Crystal; Symmetry; Method; Intensity reflection coefficient at 450 nm [%]; Intensity reflection coefficient at 550 nm [%]; Intensity reflection coefficient at 633 nm [%]; Intensity reflection coefficient at 650 nm [%]
MnO4Rh; I41md; r2SCAN+U; 29; 32; 33; 33
Ag4CaIn2Sr; R-3m; r²SCAN; 43; 65; 70; 71
CoMgSi; Pnma; r²SCAN; 51; 50; 49; 49
YCoC2; Amm2; r²SCAN; 40; 34; 36; 37
pyrite copper ditelluride; -; r²SCAN; 49; 50; 51; 51
B10FeY2; Pbam; r²SCAN; 40; 39; 39; 38
AlFeMn2; P4mm; r²SCAN; 55; 51; 57; 57
BiDyRh; P-62m; r²SCAN; 47; 43; 44; 45
In2Nb3S6; R32; r2SCAN+rVV10; 41; 36; 38; 40
Os2P2Sr; I4/mmm; r²SCAN; 38; 32; 42; 44
AsCa2Rh4Sb3; P-4m2; r²SCAN; 37; 47; 52; 55
Ge3Rh2; C2/m; r²SCAN; 48; 51; 50; 50
CaCu9Ge4; I4/mcm; r²SCAN; 56; 66; 66; 65
CrMo4V; P4/mmm; r²SCAN; 58; 63; 62; 62
AuFe2MnN; P4/mmm; r²SCAN; 43; 48; 49; 49
FeCoNiPt; Pmmm; r²SCAN; 65; 64; 65; 64
Pt9AgZn2; P4/mmm; r²SCAN; 63; 68; 72; 72
CHfNTi; R3m; r²SCAN; 30; 22; 26; 29
Ca2Ge2Zn; C2/m; r²SCAN; 54; 50; 49; 48
Cu2TaZn; P4mm; r²SCAN; 41; 42; 58; 61
CaGe2Pd7; I4/mmm; r²SCAN; 50; 58; 59; 59
AgAl2Au2MgY3; Amm2; r²SCAN; 53; 58; 57; 57
MnNi4Pt; Cmmm; r²SCAN; 57; 63; 66; 66
Ca2Cu3Ga4Ni; P-4m2; r²SCAN; 66; 68; 70; 70
Ba2Co4Nd2O11; P2/m; r2SCAN+U; 23; 23; 21; 21
CeFeH5; Immm; r²SCAN; 24; 25; 31; 31
Cu2IrZr3; Cmmm; r²SCAN; 39; 55; 61; 63
Au3Cu4Ge; P4/mmm; r²SCAN; 56; 67; 76; 78
MnAu3Zn4; I4/mmm; r²SCAN; 63; 56; 58; 60
AgAlAuSc; F-43m; r²SCAN; 43; 53; 55; 56
NiRh5Zn6; Immm; r²SCAN; 52; 54; 51; 51
Y2Ir4GaSn3; P-4m2; r²SCAN; 45; 50; 50; 51